Compound  Symmetry  System  Theory  Remark  Result
a-InGaZnO (In:Ga:Zn = 3:1:1)  -  O atom (bonded to 3 In; to 4 In without the defect; 2.84 Å from the defect) at an O vacancy with one H 3.9 Å away (charge +1; as H on metal; the missing O was bonded to 1 In and 3 Zn; the metals nearest to the vacant site are Zn at 2.0 Å, Zn at 2.1 Å, Zn at 2.4 Å, In at 2.5 Å and In at 3.0 Å)  r2SCAN  not checked against measurements; a learned potential made the glass; without the cell's charged background, about 0.2 eV higher per unit of positive charge; with the core hole its sign may differ  O 1s XPS binding energy shift (initial-state approximation) referenced to the mean of all O sites in the defect-free film -0.06 eV; initial-state ΔBE(O 1s) vs. the same atom without the defect -0.24 eV
CH₃ adsorbed on the Co-precovered (17.6 nm⁻²), Al/Co-terminated (110) surface of CoAl  -  in-plane cell area 0.91 nm²  optB88-vdW//rev-vdW-DF2  the same calculation in rev-vdW-DF2 missed its lab check on clean surfaces  binding energy to the surface (negative if bound) -2.33 eV; E_ads − E_ads(clean surface), positive if weaker -0.15 eV
α-cristobalite SiO₂(101) slab bearing 4.9 single silanols (≡Si-OH) per square nanometer of surface  -  band of the Si-O stretch of OH bonded to Hf and Si (one mode per cell) at the reacting site before the step O-HfI3* + H2S → O-HfI2(SH)* + HI (earlier: HfI4 binds at O-H and loses I as HI), in-plane cell area of 1.6 nm²  PBEsol  -  ⟨d⟩ of the stretching bonds 1.689 Å
(1̄11)-oriented monoclinic HfO₂ after surface hydroxylation (2.3 × 10¹⁴ terminal and 2.3 × 10¹⁴ bridging OH groups/cm²)  -  C atom (in C4H11O3Si; bonded to 3 H and C; one of 2 alike) of the adsorbed product of the step O-Si(OEt)3* + H2O → O-Si(OH)(OEt)2* + EtOH (earlier: Si(OEt)4 binds at O-H and loses OEt as EtOH), coverage = 0.76/nm2  HSE06 ΔSCF on r2SCAN+rVV10 geometries  not checked against measurements; the product may have lower forms  ΔEB(C 1s) versus C bonded to 3 H and C in Si(OEt)4 vapour -0.72 eV
a-InGaZnO (In:Ga:Zn = 1:2:1)  -  Ga atom (with a share of the trapped electrons; neighbours O at 1.86, 1.87 and 1.89 Å; nearest metal Ga at 2.49 Å; 5.09 Å from the defect) at interstitial H (charge -1; as a hydroxyl; nearest metals Zn at 2.3 Å, Ga at 2.6 Å, In at 2.7 Å, In at 2.7 Å and In at 2.8 Å)  LAK on r2SCAN geometries  such values missed their lab check; a learned potential made the glass; metals trap two of the electrons, and in HSE06 such forms are almost never as stable as charge +1; includes a lasting rearrangement of the glass  ⁷¹Ga quadrupole coupling C_Q (eQV_zz/h) -21.9 MHz; EFG asymmetry parameter η 0.15
the reaction H2* → 2 H* on Al/Sc-terminated Al3Sc(111) precovered with 16.4 Al per nm²  -  1.16 nm² cell  RPBE//rev-vdW-DF2  not checked against measurements; the surface itself rearranges  ΔrE for separately adsorbed species -0.54 eV
pristine InP(110)  -  surface P atom (bonded to 3 In, and to Ti of the adsorbate; 0.3 Å below the adsorbate-free surface's top heavy atom) beside the adsorbed product of the step TiCl4 → TiCl3* + Cl*, coverage = 0.68/nm2  HSE06 ΔSCF on r2SCAN+rVV10 geometries  its lab check passed, but had no case like this; the product may have lower forms  P 2p3/2 core ionization energy (relative to the vacuum level of the surface with no adsorbate, calibrated using one experimental peak) 133.75 eV; P 2p3/2 binding energy shift relative to the substrate peak 0.41 eV
Zr-site co-substituted SrZrO₃ perovskite (1 In + 1 Ta, 8-f.u. cell)  -  minimum-energy configuration among those sampled, fully optimized, P1̄ symmetry, a ≤ b ≤ c in pseudocubic notation  PBEsol on r2SCAN+rVV10 geometries  not checked against measurements  average tantalum Born charge along a 7.15 e; average Born effective charge of Ta along the b axis 7.08 e; mean Born effective charge Z*cc of Ta 6.55 e; average indium Born charge along a 3.74 e; average Born effective charge of In along the b axis 3.77 e; mean Born effective charge Z*cc of In 3.94 e
a-SrTiO₃  -  reaction Ti-O + HCl → Ti-Cl + H-O of one molecule with one Ti-O bond, mean value for 3 representative bonds  r2SCAN+rVV10  this method missed its lab check on reaction energies; a learned potential made the glass; the search is unsure in glasses with a metal; at some sites the attacked bond doesn't fully break; at some sites it includes a lasting rearrangement of the glass  reaction energy relative to the gas-phase molecule and the pristine glass (negative = exothermic) 0.04 eV
reaction (CH3)2NNH2* → N(CH3)2* + NH2* on Ru(0001) precovered with 1.3 cod per nm²  -  1.59 nm² cell, cod: 1,5-cyclooctadiene  harmonic transition-state theory on RPBE//rev-vdW-DF2  any barrier to entering the layer is left out; may be too fast, as any rise to the separated fragments isn't counted  log10 of the reactive sticking probability at 300 °C, assuming no blocking by the layer -6.7
BN  F-43m  C on B's site next to a vacancy of B, charge +1, spin 3/2, about Cs symmetry, nucleus: B with 4 N at 1.53 to 1.57 Å, 3.08 Å from the atom with the most spin, mean of 2 alike  PBEsol on HSE06 geometries  the sign means little, as η is near 1  nuclear quadrupole coupling constant of ¹¹B 0.28 MHz
protolytic elimination of HF from Ta(CH₃O)₃F₂ + CH₃OH to form Ta(CH₃O)₄F in the gas phase  -  -  PBE0-D3(BJ)//ωB97X-D3(BJ)  the same calculation in ωB97M-V missed its lab check on transition metals' reaction enthalpies  enthalpy of reaction at 298 K 29.8 kJ/mol
beta-Si₃N₄  -  Ag-for-Si substitution, charge +1, spin 2, about Cs symmetry, nucleus: Si with 4 N at 1.69 to 1.74 Å, 3.6 Å from the atom with the most spin, mean of 2 alike  HSE06  the ground state is unsure; the isotropic part lacks core polarization  ²⁹Si A-tensor principal component of least magnitude 5.25 MHz; ²⁹Si principal hyperfine coupling constant (intermediate in magnitude) 5.65 MHz; ²⁹Si principal hyperfine coupling constant of largest magnitude 6.18 MHz
reaction H2O2* → 2 OH* on Rh(111) precovered with 2.5 Me-amd per nm²  -  1.57 nm² cell, Me-amd: N,N'-dimethylacetamidinate  rev-vdW-DF2  this method missed its lab check on clean surfaces' barriers; any barrier to entering the layer is left out  transition-state energy relative to the gas-phase reactant -0.80 eV
fluorinated α-phase Al₂O₃(0001) with 10.2 F per square nanometre  -  reaction Al* + F* + CH4(g) → Al(CH3)* + HF(g) at a top Al atom (originally bonded to 3 F and 3 O), 1.37 nm² cell of a rebuilt version of the surface  HSE06-D3(BJ)//r2SCAN+rVV10  not checked against measurements; a state may be metastable; the surface has many rebuilt forms, and lower ones may exist  ligand uptake energy (negative = exothermic) 1.77 eV
Si-N bond breaking in silicon oxynitride (modeled by the cluster Si(OSiH₃)₂(NH₂)-NHSiH₃) by H2O with assistance from NH₃ in aqueous solution  -  3 extra explicit H2O, [etchant] = 1 M, associative pathway  ωB97M-V/SMD//B3LYP-D4  this method missed its lab check  electronic energy of the adduct (third intermediate) referenced to the infinitely separated reactants -67.4 kJ/mol; electronic energy change from the separated reactants to the fourth transition state (transfer of hydrogen) -16.2 kJ/mol; relative electronic energy of intermediate 4 (adduct, separated reactants = 0) -42.4 kJ/mol; electronic energy of the fifth transition state (Si–N bond breaking) relative to the isolated reactants -41.2 kJ/mol; ΔEel(separated reactants → product complex) -98.3 kJ/mol